Computed values

crystal, symmetry, case, method, V/N [Å³ per atom]
ordered In₀.₂₅Al₀.₇₅N, No. 160, +3.6% biaxial strain in the (0001) plane, CHGNet 0.3.0 (machine-learned potential), 12.5